Simulation summary

Formula  Symmetry  Method  Phonon energy below which half of the resistivity at 77 K lies [meV]
SrPd₂SnSi  P4/nmm, tetragonal  r²SCAN  6.9